Calculated properties

Calculations on a substitutional Mo atom in carbon (space group Fd-3m) (charge state +2, Mo relaxed off-center) with DFT-HSE06 (remark: from a small supercell, whose images affect the defect strongly) yield an on-site force constant of Mo (softest direction) of 37.4 eV/Å², an on-site force constant of Mo (intermediate direction) of 69.0 eV/Å² and an on-site force constant of Mo (stiffest direction) of 69.0 eV/Å².